{"formula": "an extra He atom in amorphous MoN", "case": "mean over cells, without zero-point energy", "xc": "PBEsol on rescaled r2SCAN geometries", "remark": "not checked against measurements; an unconverged hop may be higher; the chain of hops may not join up in DFT; a lower path may have been missed; for H in metallic glasses such barriers are mostly above the measured ones; a learned potential made the glass", "permeation barrier per He atom with respect to He gas [eV]": 3.73, "diffusion activation energy E_D [eV]": 2.82}